Calculated properties

formula	space group	theory	result
Fe3B5	P21/m	r2SCAN	shear modulus 176 GPa; Young's modulus 421 GPa
Zr$_{3}$SiO$_{8}$	I$\bar{4}$2m	r2SCAN	bulk modulus 228 GPa
ZnFeInO4	P2/m	r²SCAN+U	volume 11.9 Å³/atom
Ta$_{5}$Ge	I$\bar{4}$	r2SCAN	calculated band gap 0.00 eV
FeMoF$_{6}$	P2/m	r²SCAN+U	volume 16.1 Å³/atom
Ta17CrC9	P3m1	r2SCAN	largest atomic moment 1.94 μB; magnetisation 0.00 T; size of the spin polarisation at Fermi level 0.00 %; lead of parallel spins over the best other order -33 meV per magnetic atom
lithium selenide	I4$_{1}$md	r2SCAN	shear modulus 12 GPa; Young's modulus 30 GPa
LaFeSnO$_{5}$	Pc	r²SCAN+U+rVV10	density 6.25 g/cm³; energy above competing phases 44 meV/atom
FeNi3Ge4	R3	r2SCAN	bulk modulus 136 GPa
Rb$_{2}$CrSe$_{2}$	Immm	r²SCAN+rVV10	density 4.21 g/cm³; energy above competing phases -8 meV/atom; cohesive energy 3.27 eV/atom
Ti$_{4}$Mo$_{2}$Mn$_{7}$	R$\bar{3}$m	the RPA on the bulk modulus (on r²SCAN's orbitals)	bulk modulus by the RPA 206 GPa
CaSc$_{3}$O$_{5}$	Cmcm	r2SCAN	volume 11.8 Å³/atom